HfO₄Zr [Cmmm] by DFT (r2SCAN) → cell volume per atom 12.7 Å3/atom
AgCuLi₄Sb₂ [P-4m2] by r²SCAN+rVV10 with the gap of HSE06, with independent particles → thin-film extinction coefficient (k) at λ = 365 nm 2.59, film refractive index at 365 nm 4.14
BeI2 [Pna21] by DFT (r2SCAN) → shear modulus 2 GPa, E 4 GPa
Mo₄O₁₄Zr [P-1] by rev-vdW-DF2 → cell volume per atom 15.0 Å3/atom
Bi₁₂O₂₆STe₆Y₂ [Fmm2] by r²SCAN+rVV10 → cell volume per atom 17.1 Å3/atom
Nd2BiO2 [I4/mmm] by r²SCAN+rVV10 → bulk modulus K 72 GPa
Cs₂F₆OW [Cc] by hybrid DFT (HSE06) → cell volume per atom 20.7 Å3/atom
Sc4SnSb3 [Pm-3m], gap: HSE06, wavelength: 200, period: 100, width: 30, height: 150 by Meep, on r²SCAN → wire-grid polarizer extinction ratio at 200 nm 20.1 dB, transmission of the wire grid at 200 nm 32 %
RbSb₃Sn₃ [Cmc2₁] by DFT (r2SCAN) → aa component of the lattice thermal conductivity tensor at 300 K (BTE with r2SCAN force constants) 1.25 W m⁻¹ K⁻¹, κph(300 K) parallel to b from the Peierls–Boltzmann equation at the r²SCAN level 0.19 W m⁻¹ K⁻¹, c-axis phonon thermal conductivity κph at T = 300 K (Boltzmann transport equation, r²SCAN meta-GGA) 0.32 W m⁻¹ K⁻¹, mean free path above which phonons carry half of the heat at 300 K (Boltzmann transport, r²SCAN) 9.9 nm, κL (avg., isotopically pure, 300 K, r2SCAN-BTE) 0.59 W m⁻¹ K⁻¹, fractional four-phonon contribution to the inverse lifetime of heat-carrying phonons at 300 K from Boltzmann transport theory at the r2SCAN level 17.9 %
HHf₃N₄ [P4mm] by DFT (r2SCAN) → shear modulus 165 GPa, E 402 GPa
C₃LiN₁₅Na₈ [Pm-3m] by DFT (r2SCAN) → crystal density 2.07 g/cm^3, signed distance to the hull of all other phases (positive above) 21 meV/atom, cohesive energy (E_coh) 4.26 eV per atom
MgS₄V₂ [Pnnm] by hybrid DFT (HSE06) → calculated smallest valence-to-conduction band separation at the same k-point 1.50 eV
Mg₂S₄Ti [Cmmm], start: HSE06 by GW (G₀W₀@HSE06) → calculated energy gap 1.78 eV
MgNiO₄Pd [P2/m] by r²SCAN+U → maximum local moment m_max 1.72 Bohr magnetons, magnetization 0.00 T, energy of the lowest non-ferromagnetic order relative to the ferromagnetic state -4 meV per magnetic atom
Bi₂MnTe₄ [R-3m] by r²SCAN+rVV10 → magnetic moment 0.00 μB/atom
zincblende BePo by DFT (r2SCAN) → cell volume per atom 25.3 Å3/atom
Ba₄LaO₅ [I4] by DFT (r2SCAN) → E_f -2.83 eV per atom
Be₂Pd [R-3m], spin-orbit: if heavy by DFT (r2SCAN) → ωln 24.9 meV, intrinsic London penetration depth from r²SCAN, with any correction for spin-orbit coupling 49 nm, coherence length ξ of the defect-free superconductor from r2SCAN, with any correction for spin-orbit interaction 1094 nm, electron–phonon coupling constant times mean square phonon energy (r2SCAN, including any spin–orbit correction) 668 meV²
Cu₆Ga₆Zr(110) surface [Immm] by DFT (r2SCAN) → surface energy per unit area 1.44 J m⁻²
As₂Co₂K [I4/mmm] by DFT (r2SCAN) → bulk modulus K 53 GPa
TmZr₃ [Pm-3m] by DFT (r2SCAN) → crystal density 7.48 g/cm^3, signed distance to the hull of all other phases (positive above) 123 meV/atom, density of states at the Fermi energy 1.60 per eV per atom
SSe₂Y₃ [Immm] by DFT (PBEsol) → phonon-limited resistivity along the most conductive direction at 300 K 23.45 μΩ-cm, resistivity anisotropy ρ_max/ρ_min 2.20, electron-phonon resistivity at 77 K in the Ziman approximation 5.58 μΩ-cm, temperature coefficient of resistivity (TCR) due to electron-phonon scattering at 300 K 0.352 % per K, τ_Drude(300 K) 5.7 fs, plasma frequency (PBEsol) 5.36 eV
Ga₃LaO₇Sr [Cmm2] by DFT (r2SCAN) → shear modulus 47 GPa, E 123 GPa
HgMgS₂ [R-3m] by G0W0 with the Bethe-Salpeter equation (from r²SCAN) → lowest direct exciton energy (G0W0+BSE) 3.28 eV, calculated exciton binding energy Eb accounted for in the optical band gap 0.35 eV